Computed values

Formula, Symmetry, System, Method, Remark, "Log10 of the equilibrium pairing constant (the pairs' concentration over the product of the lone atoms', all per host atom, in dilute solution at 100 °C)", "Log10 of the equilibrium pairing constant (the pairs' concentration over the product of the lone atoms', all per host atom, in dilute solution at 400 °C)"
Ru, "P6₃/mmc, #194", "substitutional-interstitial W-O pair (W on the Ru site), supercell with 96 lattice sites", PBEsol on rescaled r²SCAN geometries, "not checked against measurements; the interaction reaches far, so further shells and periodic images may matter; only an order of magnitude, with no vibrational entropy", 5.3, 3.2